Computed values

HSE06 hybrid DFT gives Ca2SiO4 [Pna21] a computed smallest direct band-gap energy Eg,dir of 6.09 eV.
r2SCAN meta-GGA predicts that rhombohedral Ba2SrGe2 [R-3] has a V/N of 36.7 A^3/atom.